| Crystal | Space group | Functional | Result |
|---|---|---|---|
| BaSrBiTaO6 | Pc | hybrid DFT (HSE06) | net magnetic moment μ 0.0 μB/atom |
| Lu₄C₃ | I4̄3d, No. 220 | hybrid DFT (HSE06) | calculated electronic band gap 1.3 eV |